{"compound": "LiNbO3-type lithium tantalate", "system": "Fe replacing Li", "method": "HSE", "remark": "this method missed its lab check on levels", "no-phonon line energy for hole trapping by the defect in charge state +1 [eV]": 3.11, "lattice reorganization energy λ (h⁺ capture, initial q = +1) [eV]": 1.08, "average phonon energy ⟨ħω⟩ for hole trapping at a defect of charge +1 [meV]": 70, "Huang–Rhys factor (lower bound) for hole capture in the +1 charge state": 15.3, "classical barrier ΔEb for non-radiative hole capture in the +1 charge state [eV]": 0.96, "photoluminescence peak energy for radiative recombination of a valence-band hole with the defect in charge state +1 [eV]": 2.04}
{"compound": "α-Ga2O3", "space_group": "R-3c", "system": "interstitial Cu, charge +1", "method": "r²SCAN", "remark": "rough, as an atom is too loosely held to be harmonic", "on-site IFC of Cu (softest axis) [eV/Å²]": 3.6, "intermediate principal on-site spring constant k_mid of copper [eV/Å²]": 3.6, "largest eigenvalue of the on-site force-constant matrix of Cu [eV/Å²]": 14.1}